Simulation summary

## BaSrAl3GaO8 (P3)
evGW@r2SCAN results
calculated band gap: 7.21 eV

## Al2S2ClBr (Cm), biaxially strained by +2.4% in the (010) plane, cell otherwise fixed
HSE06+D3 results
calculated band gap: 4.45 eV